DFT (LDA) run on Ta2NbW3C6 (space group Cm, no. 8), Hf dopant on a W site (Hf_W) (site 2 of 3), 1/6 substitution (remark: doubtful: it includes the strain energy of another functional's geometry) finished: ΔE_sub = 0.45 eV
r2SCAN-L run on In2Al2P3Sb (space group R3m, no. 160), Te dopant on a Sb site (Te_Sb), 1/4 substitution (remark: doubtful: it includes the strain energy of another functional's geometry) finished: ΔE_sub = 0.05 eV
DFT-PBEsol run on MgTi2Nb (space group P4/mmm, no. 123), vanadium dopant on a Ti site, 1/16 substitution finished: ΔE_sub = 0.31 eV
DFT-HSE06 run on Sr3InO (space group Pm-3m, no. 221), Cd dopant on an In site (Cd_In), 1/8 substitution (remark: doubtful) finished: ΔE_sub = 0.80 eV
SG4 run on MgLaPd2Ga (space group I-4m2), Pb substituting for Ga, 1 in 5 finished: ΔE_sub = 0.63 eV
DFT-HSE06 run on PdAl2 (space group Fm-3m, no. 225), Pb dopant on a Pd site (Pb_Pd), 1/16 substitution finished: ΔE_sub = 2.77 eV
DFT-r2SCAN run on fergusonite yttrium orthovanadate, Na dopant on an Y site (Na_Y), 1/4 substitution finished: ΔE_sub = 10.15 eV
r2SCAN+rVV10 run on NaC2O2 (space group P21/c), K substituting for Na, 1 in 8 (remark: doubtful: it includes the strain energy of another functional's geometry) finished: ΔE_sub = 0.07 eV
DFT-r2SCAN run on Li2ScMnS4 (space group P2/m), Cd substituting for Sc, 1 in 4 finished: ΔE_sub = 4.79 eV
DFT-r2SCAN run on PdAsS (space group P213, no. 198), Te dopant on a S site (Te_S), 1/8 substitution finished: ΔE_sub = 0.76 eV
DFT-HSE06 run on Sr2CuGa (space group R3m), Na substituting for Sr (site 1 of 2), 1 in 14 finished: ΔE_sub = 0.71 eV
DFT-r2SCAN run on rutile germanium dioxide (space group P42/mnm, no. 136), Te dopant on an O site (Te_O), 1/32 substitution finished: ΔE_sub = 10.31 eV
DFT-HSE06 run on orthorhombic CaGe2O5, Si dopant on an O site (Si_O) (site 3 of 4), 1/20 substitution finished: ΔE_sub = 4.63 eV
DFT-r2SCAN run on NbIr3 (space group Pm-3m), Sn substituting for Ir, 1 in 24 finished: ΔE_sub = 1.56 eV
DFT-HSE06 run on monoclinic Cu2SiS3, Sb dopant on a Si site (Sb_Si), 1/6 substitution finished: ΔE_sub = 2.53 eV
DFT-r2SCAN run on MgRhSb (space group F-43m, no. 216), Ca dopant on a Mg site (Ca_Mg), 1/8 substitution finished: ΔE_sub = -0.24 eV
DFT-HSE06 run on CoNiCuAl3 (space group P4mm, no. 99), Fe dopant on a Ni site (Fe_Ni), 1/4 substitution (remark: doubtful) finished: ΔE_sub = 1.23 eV
DFT-r2SCAN run on WO3 (space group Pm-3m), Re substituting for W, 1 in 8 (remark: doubtful) finished: ΔE_sub = 1.93 eV
DFT-HSE06 run on dicalcium nitride (Ca2N) (space group R-3m, no. 166), C dopant on a N site (C_N), 1/16 substitution finished: ΔE_sub = 3.47 eV
DFT-r2SCAN run on Rh4Zn2SnSi (space group P4/mmm, no. 123), Bi dopant on a Sn site (Bi_Sn), 1/4 substitution finished: ΔE_sub = 1.71 eV
DFT-HSE06 run on copper(III) oxide (Cu2O3) (space group Fdd2, no. 43), Cd dopant on a Cu site (Cd_Cu), 1/12 substitution finished: ΔE_sub = 0.54 eV
r2SCAN+rVV10 run on In6P2As3Sb (space group P1, no. 1), S dopant on a P site (S_P) (site 1 of 2), 1/4 substitution (remark: doubtful) finished: ΔE_sub = -0.17 eV
rVV10 run on WSe6ICl6 (space group P-1, no. 2), P dopant on a Se site (P_Se) (site 3 of 3), 1/12 substitution finished: ΔE_sub = 0.34 eV
PET-OMAD-S (machine-learned potential) run on Hf2InN (space group P63/mmc, no. 194), W dopant on a Hf site (W_Hf), 1/16 substitution finished: ΔE_sub = 2.57 eV